Computed values

compound; symmetry; measured; functional; result
MnAu5; P-62m; -; HSE06; "transverse speed of sound in a polycrystal 1.347 km/s; elastic Debye temperature 174.9 K"
CaAl2TiO6; R-3; -; DD-r2SCANH; calculated smallest direct gap 6.741 eV
KNbS2; P-6m2; -; PBEsol; "lowest optical phonon at the zone centre (negative if imaginary) 117.0 cm⁻¹; mean electronic relative permittivity 10.48; mean lattice thermal conductivity at 300 K 15.11 W/(m K); lattice thermal conductivity across the c axis at 300 K 18.96 W/(m K); lattice thermal conductivity along the c axis at 300 K 7.413 W/(m K); mean lattice thermal conductivity at 300 K with a single isotope of each element 15.47 W/(m K)"
NaNO2; Imm2; formation enthalpy -359 kJ/mol (rhombic, 298 K); SevenNet-0 (machine-learned potential); formation energy -0.93 eV per atom